r2SCAN+rVV10 predicts that BaGe2O5 (#64) has a magnetization M of 0.00 Bohr magnetons per atom.

DFT (r2SCAN) gives CaHf3N4 (#12) a theoretical density of 10.84 g/cm^3, an energy above the convex hull of competing phases of 19 meV/atom, a cohesive energy of 6.90 eV per atom and a density of states at the Fermi level of 0.20 per eV per atom.

DFT (r2SCAN) gives the (021) surface of Y3GaS6 (Cmc21) a γ_surf of 0.61 J/m^2.

DFT (r2SCAN) predicts that tau-AlMn (#123) has a majority-minus-minority spin polarisation of the current of 0.00 %, a minimum plasma energy ħω_p over all directions of 3.30 eV, a maximum plasma frequency over all directions of 5.44 eV, a bulk resistivity times mean free path, ρ0λ of 15.3 10⁻¹⁶ Ω m², a ρ0λ along the optimal transport axis of 9.4 10⁻¹⁶ Ω m² and a resistivity–mean free path product along the least favorable axis of 22.3 10⁻¹⁶ Ω m².

DFT (r2SCAN) predicts that Er4Ni3Ga (Pmm2) has a modulus of elasticity in shear of 29 GPa and a modulus of elasticity in tension of 77 GPa.

a model fitted to full electron-phonon transport (PBEsol, on bands fitted to HSE06's) gives ZnAlPS (R3m) an optimized power factor S²σ for electron doping (directional mean, model calibrated on full matrix elements) of 17 μW/(cm K²).

DFT (r2SCAN) gives MgMnO3 ilmenite a modulus of elasticity in shear of 102 GPa and a modulus of elasticity in tension of 258 GPa.

DFT (r2SCAN) gives the (20-1) surface plane of NbW4 (#12) a work function Φ of 4.29 eV.

r2SCAN+rVV10 gives ordered Cd0.5Zn0.5Te0.25Se0.75 (#5) an average volume per atom of 26.6 Å3/atom.

DFT (r2SCAN) predicts that Al4IrLa (#51) has a theoretical density of 6.32 g/cm^3, a cohesive energy of 4.99 eV per atom and a density of states at the Fermi level of 0.161 per eV per atom.

AMSET without the carriers' screening of phonons (r2SCAN's bands fitted to HSE06's, with spin-orbit coupling) predicts that ordered In0.125Al0.875As (#216) has a μe (AMSET, 600 K) of 101 cm²/Vs, an AMSET-calculated power factor (PF) at 600 K, maximised over electron concentration of 29.2 μW/(cm K²), a S (AMSET, ne = 10¹⁹ cm⁻³, T = 600 K) of -362 μV K⁻¹, a peak n-type ZT at 600 K with an assumed lattice thermal conductivity of 0.97, a second-best-axis μn at 600 K computed with AMSET of 101 cm²/Vs and an intrinsic electron–polar-phonon scattering rate at 600 K of 46.1 per ps.

DFT (r2SCAN) predicts that AuEr2Pt (#26) (remark: 4f moments left out) has a magnetization M of 0.00 Bohr magnetons per atom.